We ran DFT-LDA on GaNi2Al (Fm-3m) and found that its DOS near E_F (about ±0.2 eV) is 0.414 states/eV per atom and its mean magnitude of the group velocity on the Fermi surface is 7.338 10⁵ m/s.
When Re1 Se4 W1 (P-6m2, #187) is calculated with GGA-PBEsol, the DOS near E_F (about ±0.2 eV) is 0.564 states/eV per atom and the maximum spin magnetic moment on a single atom is 0.000 μB.